Calculations on interstitial Si in luzonite Ga3AlAs4 [P-43m] (an ordered alloy) with DD-RSH-CAM (remark: a charge may not be stable; a lower state may be missing; a further charge may be stable; this method missed its lab check) yield a lower end of the stable charge-state range of -2 e. With LDA, we obtain for (Ca, Hf) co-substituted perovskite SrTiO3 (4 Ca on Sr sites and 4 Hf on Ti sites per 8 formula units) (space group P1, single quasi-random configuration, relaxed stress-free cell, referred to pseudocubic axes a ≤ b ≤ c) (remark: the same calculation in r2SCAN+rVV10 missed its lab check; the perovskite cell's tilts and polarity may come from its cation order; the cell is polar, so this may be a frozen ferroelectric's response; omits the quantum motion that keeps real SrTiO3 non-polar) a frequency of the a-polarised soft phonon of 78 cm⁻¹, a frequency of the b-polarised soft phonon of 66 cm⁻¹, a soft-mode wavenumber along c of 83 cm⁻¹, a Δε_soft/ε_ion along a of 0.15, a soft-mode dielectric strength normalised to the sum over all polar phonons (E ∥ b) of 0.10 and a Δε_soft/ε_ion along c of 0.06. Calculations on an In atom (bonded to 6 O at 2.08 to 2.28 Å) in amorphous InGaZnO_x (In/Ga/Zn molar ratio 2/3/1) (pristine structure from quench run 3) with r2SCAN with semicore states (remark: such values missed their lab check, which had only other elements; a learned potential made the glass) yield a ¹¹⁵In quadrupolar coupling constant C_Q of 250 MHz. With CCSD(T)//ωB97X-D3(BJ), we obtain for the gas-phase dissociative electron attachment e⁻ + WO2Et2 → W(O)Et2⁻ (rearranged) + O (remark: not checked against measurements) a thermodynamic energy threshold E_thr at 0 K of 5.40 eV. Calculations on the band of the Si-Cl stretch of Cl bonded to Si (one mode per cell) at the reacting site before the step Cl* + H* → HCl(g) (at neighbouring atoms of two dimers in one row (Si-Cl and C-H)) on otherwise clean Si(001)-2×1 (2.4 nm² cell) with r2SCAN+rVV10 (remark: not checked against measurements) yield an integrated IR absorption intensity per cell, polarised along the surface normal of 29 km/mol. With HSE06, we obtain for interstitial Si (Si(i)) in cubic Y2O3 [No. 206] (lowest-energy state along the hop path) (remark: a rival form or path lies close; not checked against measurements) a relaxation volume of the defect with charge 0 of 16.2 Å3. With r2SCAN, we obtain for (Mg, Ge)-codoped w-GaN with Mg on 16.7% and Ge on 16.7% of cation sites (0 GPa, one Ga32Mg8Ge8N48 quasirandom supercell, spatially uniform +P to −P switching through P6_3/mmc) (remark: the same calculation in r2SCAN+rVV10 missed its lab check; real films switch at far lower fields) a theoretical intrinsic coercivity from the steepest slope of the polarization-reversal path, forward of 40.6 MV/cm and an E_c,int from the path's maximum slope, backward direction of 41.0 MV/cm. Calculations on the SiCl4 adsorbate on a tetragonal WSi2(112) slab with Si termination and a pre-existing N adlayer of 7.2 atoms nm⁻² (1.24 nm² of surface per periodic cell) with RPBE//rev-vdW-DF2 (remark: the same calculation in rev-vdW-DF2 missed its lab check on clean surfaces; the surface itself rearranges) yield an adsorption energy (negative values indicate binding) of 0.28 eV and a change in E_ads with respect to the pristine surface (positive = less strongly bound) of 0.06 eV. With TASK on r2SCAN geometries, we obtain for Si-doped BAs (F-43m, 6.25% of B sites substituted, 2.3×10²¹ cm⁻³) (periodically repeated neutral dopants, lattice constants fixed at the undoped r2SCAN values, no SOC) (remark: the same calculation in HSE06 missed its lab check) a calculated ΔE_g (undoped host, same electron density, jellium background) of -0.039 eV, an optical mass of the pristine host at the same free-electron density with compensating jellium of 0.386 m_e and an unscreened Drude plasma energy with the dopants replaced by jellium at the same free-electron density of 2.85 eV. With LAK on r2SCAN geometries, we obtain for an O atom (bonded to 1 In and 2 Ga at 1.82 to 2.05 Å) in amorphous indium gallium oxide with an atomic In:Ga ratio of 1:5 (pristine structure from quench run 6) (remark: such values missed their lab check; a learned potential made the glass) a ¹⁷O QCC (C_Q) of 4.92 MHz. Calculations on one Pb atom on suspended single-layer 1H-WS2 with one O substituting for S on the upper side with rev-vdW-DF2 on r2SCAN+rVV10 geometries (remark: the same calculation in r2SCAN+rVV10 missed its lab check) yield an E_sheet + E_free atom − E_sheet+atom at the most stable site of 1.07 eV, a relative energy of the permeation transition state (reference: isolated atom) of 7.05 eV, an energy of the most strongly bound site measured from the adatom state on the pristine sheet of -0.08 eV and a transition-state energy of through-layer migration, adatom on the pristine layer as reference of 8.04 eV. Calculations on Ce-doped α-Ga2O3 (R-3c) with 3.12% of the Ga sites substituted (1.3×10²¹ cm⁻³) (periodically repeated neutral dopants, lattice constants fixed at the undoped r2SCAN values, no SOC) with r2SCAN (remark: not checked against measurements; dopant states pin the Fermi level, so the carrier count is an estimate) yield an E_C(doped) − E_C(undoped) with the host cores aligned of 0.129 eV, an unfolded spectral weight of the conduction band minimum of 92 %, a Ce contribution to the conduction band minimum of 0.7 % and a spin splitting at the bottom of the conduction band (E_minority − E_majority) of 0.005 eV. Calculations on Si substituting for O (Si(O)) in LiNbO3-type TaLiO3 (each chemical potential set to the energy per atom of the pure element) with HSE06 (remark: an unsure finite-size correction; not checked against measurements) yield a midgap formation energy of -0.50 eV. Calculations on N substituting for S (N(S)) in zinc-blende ZnS [No. 216] (charge -1, Td symmetry, atom: the defect's N, with 4 Zn as neighbours) with r2SCAN yield a highest local vibrational mode (LVM) frequency with only this atom allowed to move of 544 cm⁻¹, a ν̃_E (intermediate-stiffness axis, all other atoms fixed) of 544 cm⁻¹ and a single-atom vibrational frequency in the softest direction with all other atoms frozen of 543 cm⁻¹. With r2SCAN, we obtain for MgAl2O4 [Fd-3m] (spinel structure, in tension along [100], other stresses relaxed) (remark: not checked against measurements; in r2SCAN an instability sets in before the peak) an engineering strain at the peak of the tensile stress–strain curve of 22.5 %. Calculations on the Mo(110) surface reaction step Al(CH3)3(s) + MoF5(s) → Al(CH3)3F(s) + MoF4(s), with (s) denoting an adsorbed surface species with r2SCAN+rVV10//rev-vdW-DF2 (remark: the same calculation in rev-vdW-DF2 missed its lab check; only an estimate, as no saddle converged; further bonds break past the saddle) yield a reaction barrier referenced to the separately adsorbed reactants of 0.91 eV. Calculations on an N atom (bonded to 3 Si) of intact adsorbed trisilylamine on clean (0001) surface of β-Si3N4 (surface coverage 0.67 nm⁻²) with r2SCAN+rVV10 (remark: the surface is metastable, as it has a lower form; at best metastable, as a reacted form is lower) yield an interatomic distance between bonded N and Si atoms of 1.73 Å and a height h above the top non-H atom of the adsorbate-free slab of 1.8 Å. With r2SCAN on HSE06 geometries, we obtain for the Ga–K complex (Ga(Si)–K(i)) in α-quartz SiO2 [No. 154] (charge +1, spin 1/2, about C1 symmetry, nucleus: O with 1 Si at 1.62 Å, 1 Ga at 1.81 Å and 1 K at 2.77 Å, 2.47 Å from the atom with the most spin) (remark: HSE06, which gave the structure, may spread the hole too far; the sign means little, as η is near 1) an eQV_zz/h at the ¹⁷O nucleus of 4.65 MHz. Calculations on a single Si adatom on monolayer h-BN with PBEsol (remark: not checked against measurements) yield an adsorption energy relative to the free atom (negative = bound) of -0.856 eV. With r2SCAN on HSE06 geometries, we obtain for Pd substituting for Zn (Pd(Zn)) in ZnO (charge +1, spin 3/2, about C3v symmetry, nucleus: Zn with 4 O at 1.95 to 2.02 Å, 3.24 Å from the atom with the most spin, mean of 3 alike) (remark: the isotropic part lacks core polarization) an isotropic hyperfine coupling constant of ⁶⁷Zn of -2.18 MHz and a ⁶⁷Zn anisotropic hyperfine constant b (A∥ = a + 2b) of 0.26 MHz. Calculations on sulfur trapped by the nitrogen vacancy in cubic ZrN [No. 225] with r2SCAN+rVV10 on rescaled r2SCAN geometries (remark: not checked against measurements; the lowest interstitial has a host atom off its site, which may take a high barrier to reach; in the undisturbed crystal it would dissolve less, bind to vacancies much more strongly and perhaps move faster; the small cell strains the interstitial, raising its energy) yield a base-10 logarithm of the number of vacancies per host atom needed to bind half of the sulfur atoms at 100 °C of -79.5, a base-10 logarithm of the number of vacancies per host atom needed to bind half of the sulfur atoms at 400 °C of -43.6 and a base-10 logarithm of the number of vacancies per host atom needed to bind half of the sulfur atoms at 800 °C of -26.9. Calculations on the gas-phase dissociative electron attachment e⁻ + MnCp(CO)(SMe2) → MnCp(SMe2)⁻ (as loosely held pieces) + CO with r2SCAN-D4//ωB97X-D3(BJ) (remark: not checked against measurements) yield a thermodynamic energy threshold E_thr at 0 K of 1.60 eV. Calculations on the band of the antisymmetric deformation of CH3 bonded to N (12 modes per cell) at the reacting site after the step O-H* + Hf(NMe2)4 → O-Hf(NMe2)3* + HNMe2 on MgO(111) surface carrying 13.1 bridging OH groups per nm² (cell covering 0.9 square nanometres) with rev-vdW-DF2 (remark: such values missed their lab check in r2SCAN+rVV10; the product may have lower forms) yield a harmonic vibrational frequency (intensity-weighted average) of 1432 cm⁻¹. With LAK on r2SCAN geometries, we obtain for an O atom (bonded to 2 In and 2 Zn at 1.97 to 2.27 Å) in amorphous InGaZnO_x (In/Ga/Zn molar ratio 5/1/3) (pristine structure from quench run 6) (remark: such values missed their lab check; a learned potential made the glass) a ¹⁷O QCC (C_Q) of 1.99 MHz. Calculations on an O atom (bonded to 3 Zn; 3.08 Å from the defect) at an O vacancy holding one H (charge +1; as H on metal; the missing O was bonded to 2 Ga and 1 Zn; nearest metals Ga at 1.8 Å, Zn at 2.0 Å, Ga at 2.8 Å, Ga at 3.5 Å and Ga at 3.6 Å) in amorphous gallium zinc oxide with an atomic Ga:Zn ratio of 1:1 with r2SCAN (remark: not checked against measurements; a learned potential made the glass; without the cell's charged background, about 0.2 eV higher per unit of positive charge; with the core hole its sign may differ) yield an O 1s XPS binding energy shift (initial-state approximation) referenced to the mean of all O sites in the defect-free film of -0.48 eV and an O 1s binding energy shift in the initial-state approximation, relative to the same atom without the defect of 0.03 eV. With harmonic transition-state theory on RPBE//rev-vdW-DF2, we obtain for the dissociation of adsorbed SiHF3 into adsorbed SiHF2 and F on Mo/Si-terminated tetragonal MoSi2(110) (remark: it probably has a faster way to split) a log10(k_1/s⁻¹), forward step, T = 200 °C of -0.7, a log10(k_1/s⁻¹), forward step, T = 300 °C of 1.6, a log10(k_1/s⁻¹), forward step, T = 400 °C of 3.2, a log10 of the backward rate constant in site⁻¹ s⁻¹ at 300 °C and unit coverages of 6.3 and a log10 γ at 300 °C, γ = reaction probability per gas-surface collision of -10.3. With BEEF-vdW on rev-vdW-DF2 geometries, we obtain for an ordered monolayer of the carboxylic acid C13H23F3O2 (R-COOH → RCOO* + ½ H2, R = 12,12,12-trifluorododecyl) on pristine (111) facet of Au (4.58 molecules/nm², 1 per cell) (remark: this kind of calculation missed its lab check; such changes were mostly too negative; without the herringbone reconstruction) a change in work function after coating (Δφ) of 0.90 eV. With ωB97X-D3(BJ), we obtain for the gas-phase ligand exchange Ti(N(CH3)2)2Cl2 + Al(CH3)3 → Ti(N(CH3)2)(CH3)Cl2 + Al(N(CH3)2)(CH3)2 a Ti–N interatomic distance for the bond that reacts in the first reactant of 1.84 Å, a Ti–N Mayer bond order in the first reactant (reacting bond) of 1.15, a Hirshfeld charge q_Ti in reactant 1 of 0.45 e, a r(Al-C) for the reacting bond of reactant 2 of 1.96 Å, a MBO of the reacting Al–C bond in reactant 2 of 1.05 and a Hirshfeld charge on Al in the second reactant of 0.59 e. Calculations on a Zn atom (neighbours O at 1.98, 2.00 and 2.01 Å; H at 1.63 Å; nearest metal Ga at 2.77 Å; 1.63 Å from the defect) at interstitial H (charge -1; as H on metal; nearest metals Zn at 1.6 Å, Ga at 1.8 Å, Ga at 2.9 Å, Zn at 3.1 Å and Zn at 3.2 Å) in amorphous gallium zinc oxide with an atomic Ga:Zn ratio of 2:1 with HSE06 ΔSCF on r2SCAN geometries (remark: not checked against measurements; a learned potential made the glass; usually not the lowest form at this charge; without the cell's charged background, about 0.2 eV higher per unit of positive charge) yield a Zn 2p binding energy relative to the average for zinc in the defect-free film of -0.13 eV. Calculations on the aqueous cleavage of the Si-N bond of Si(SiH3)2(NH2)-NHSiH3 (a cluster model of silicon-rich nitride) by water (in neat water with 3 additional explicit waters, associative route) with ωB97M-V/SMD//B3LYP-D4 (remark: this method missed its lab check; ωB97M-V's Si-N barriers are far below those from measured etch rates) yield a ΔG‡(25 °C, largest rise from reactants or any earlier minimum) of 77.8 kJ mol⁻¹ and a base-10 logarithm of the per-bond Eyring rate (s⁻¹) in neat water at 25 °C of -0.8. With r2SCAN + Kubo-Greenwood on PBEsol geometries, we obtain for the amorphous phase of Ru72Ta18N10 (melt-quenched, static structure) (remark: this method missed its lab check on glasses; a learned potential made the glass) a ρ(T → 0) of 126 μΩ·cm. Calculations on 4H-SiC (space group P6₃mc) in which Cd replaces 2.78% of the Si atoms (1.3×10²¹ cm⁻³) (neutral dopants periodically arranged on hexagonal sites (4 C neighbors, symmetry 3m), undoped lattice constants from r2SCAN, SOC omitted) with r2SCAN (remark: not checked against measurements; another form is close in energy, and other methods may prefer it; one dopant per cell can't show mixed charge states) yield a host-band free-carrier count per dopant of 0.00.